Computed values

With r²SCAN, we obtain for a (103) slab of NiPd2Pt2 intermetallic [I4/mmm] a work function φ of 5.03 eV.

With PBEsol, we obtain for a (100)-oriented Cu4O5 surface [P-4m2] a work function φ of 4.69 eV.